MACE-MPA-0+D3(BJ) (machine-learned potential) run on magnesium zinc oxide (MgZn6O7) (C2/m) finished: cell volume per atom = 9.9 Å³ per atom
PBEsol run on GaInAsBi (Pmm2) finished: cell volume per atom = 29.8 Å³ per atom
r2SCAN run on manganese telluride (MnTe) (R-3m) (remark: doubtful: it includes the strain energy of another functional's geometry) finished: formation energy per atom = -0.50 eV per atom; vs experiment: MnTe (P63/mmc): formation enthalpy -26.6 kcal/mol (298 K, calorimetry)
LDA run on niobium tungsten rhenium sulfide (NbWReS6), two-dimensional structure, uniaxially strained in-plane by -0.5%, normal to a shortest lattice vector finished: CBM depth below vacuum = 4.71 eV
HSE06 run on W2Te3S, two-dimensional structure (remark: doubtful) finished: E_vac − E_VBM = 5.39 eV
HSE06 run on Pb3Se2Te (C2/m), C2/m order finished: calculated band gap Eg = 0.96 eV
PBEsol run on intermetallic Au3Al (Pm-3m), at the lattice parameters of Au3Mg finished: calculated band gap Eg = 0.00 eV
LDA run on WSeTe (P-3m1), +2% biaxial strain in the (0001) plane finished: cell volume per atom = 22.4 Å³ per atom
HSE06 run on titanium tin oxide (TiSn3O8) (I-42m) finished: calculated band gap Eg = 3.37 eV
MACE-MPA-0 (machine-learned potential) run on HfZrTi2O8 (I-4), +0.5% biaxial strain in the (001) plane finished: strain energy = 0.737 meV atom⁻¹, ⟨σ∥⟩ (tension positive) = 2.107 GPa
PBE run on lead hafnium molybdenum oxide (PbHfMoO6) (F-43m) (remark: doubtful) finished: harmonic average of the effective mass of holes over crystal directions = 1.769 m_e
mBJ run on YAgOS (I-4m2) finished: calculated band gap Eg = 1.24 eV
r2SCAN run on cobalt nickel silicide (Co2Ni3Si10) (Immm), +1.5% strain applied along the [100] axis finished: strain energy = 2.019 meV atom⁻¹, uniaxial stress (+ tensile, − compressive) = 3.466 GPa
MACE-MPA-0 (machine-learned potential) run on BiVN2F2 (Cmmm), under +6.75% shear between [001] and [100] finished: strain energy = 13.68 meV atom⁻¹, τ_shear = 4.543 GPa
PBE run on tungsten oxide (WO3) (Im-3), under +5.4% shear between [001] and [110] (remark: doubtful) finished: harmonic average of the effective mass of holes over crystal directions = 1.874 m_e
r²SCAN+D3(BJ) run on beta-GaS, +1.5% (0001) biaxial strain finished: strain energy = 4.403 meV atom⁻¹, ⟨σ∥⟩ (tension positive) = 2.128 GPa